First-principles data

Formula	Theory	Remark	Thermochemical threshold at 0 K [eV]
fragmentation of an isolated SnH₂(NH₃) molecule into SnH₂⁻ and NH₃ upon electron attachment	r²SCAN-D4//ωB97X-D3(BJ)	not checked against measurements	-0.46
the gas-phase dissociative electron attachment e⁻ + IrHF → IrF + H⁻	ωB97M-V//ωB97X-D3(BJ)	not checked against measurements; includes a large, rough spin-orbit shift; a ground state's spin is unsure	2.08